Crystal & Symmetry & System & Method & Result \\
\hline
CsTe$_{5}$UZr & Pmma & V$_{U}^{0}$ defect, 32-atom supercell & LDA & density of states within about 0.4 eV of the Fermi level 0.925 states/eV per atom; spin polarisation near the Fermi level 44.02 %; largest spin moment on one atom 1.404 μB \\
LaCuZnGa2 & I-4m2 & neutral Cu-on-Ga antisite, 25-atom cell & r2SCAN & mean outward shift of the defect site's first shell of neighbours -0.049 Å; largest shift of a host atom 0.122 Å \\
AgCu2PSe4 & I-42m & - & PBEsol & volume 21 Å³/atom \\
Na2LaO6I & R-3 & - & HSE06 & calculated widest gap near the Fermi level 4.728 eV; calculated gap between filled and empty levels 4.728 eV \\